Simulation summary

Q: What does r2SCAN with HSE06 band edges give for a native sulfur interstitial (S_i) in ordered ZnSe0.25S0.75 in R3m (optimal growth conditions for forming the defect)?
A: The formation energy (EF = Eg/2) is 2.49 eV.

Task: estimate the r2SCAN with HSE06 band edges result for As vacancy in Al2AsP in P-4m2 (remark: further charges may be stable).
Answer: zero-phonon line for hole capture in charge state 0 1.31 eV, reorganization energy for hole capture by the q = 0 defect 0.53 eV, mean phonon energy ħω for hole capture at q = 0 27 meV, lower bound on the HR factor for hole capture at charge 0 19.4, classical NMP hole-capture barrier (initial charge state 0) 0.29 eV and emission maximum assuming radiative hole capture by a center of charge 0 0.79 eV

Task: estimate the r2SCAN+rVV10 result for the (001) surface of Cs3HgCl5 in Pnma (ending in Cl over Cl and 2 Cs, from the bulk band edges).
Answer: E_vac − E_CBM 3.8 eV

Q: What does r2SCAN with HSE06 band edges give for a fluorine-on-oxygen substitution (F_O) in Li2O2 in P-62m (Wyck. 4h, x/a = 1/3, y/b = 2/3, z/c = 0.19) (remark: further charges may be stable)?
A: The number of unpaired electrons per defect of charge 0 is 1 and the number of unpaired electrons per defect of charge -1 is 0.00.